DFT results

Within ωB97M-V//ωB97X-D3(BJ), gaseous VH4 (name: vanadium tetrahydride) is found to have a V 3d contribution to the orbital from which the electron is removed in vertical ionisation of 98 % and an rms radius of the orbital vacated by ionization without geometry relaxation of 0.8 angstrom.